First-principles data

Q: What does CCSD(T)//ωB97X-D3(BJ) give for gaseous CHBr2 (name: dibromomethyl radical)?
A: The adiabatic ionization energy is 8.08 eV.

Q: What does r2SCAN+rVV10//rev-vdW-DF2 give for H2 on Ru(0001) (remark: the same calculation in rev-vdW-DF2 missed its lab check)?
A: The adsorption energy (negative if bound) is -0.69 eV.

Q: What does LC-ωPBE-D3(BJ)/SMD//B3LYP-D4 give for the wet-etch step in which aqueous OH⁻ breaks the Hf-O bond of the HfO2 cluster model Hf(OH)3-OHf(OH)3 (explicit solvation by 3 extra waters, 1 molar etchant, hydrolytic mechanism) (remark: this method missed its lab check; the change with temperature is unreliable; the metal has fewer neighbors than in many solids, so may react far more easily than its film; the metal may hold too few waters; ωB97M-V's barriers on metals are below measured ones; forms with a further bridge, which can be much lower, were left out)?
A: The log10 of the Eyring rate per bond in s⁻¹ (80 °C, 1 mol/L of etchant) is 4.4.

Q: What does PBE0-D3(BJ)/SMD//B3LYP-D4 give for the aqueous reaction with reactants HF and SiF3(OSiH3) and products SiF4 and SiH3(OH) (un-ionized molecules at 1 M in pure water, without explicit solvation) (remark: checked against only a few measurements; the continuum hydrates HF too weakly)?
A: The Gibbs energy of reaction at 25 °C is -9.0 kJ/mol.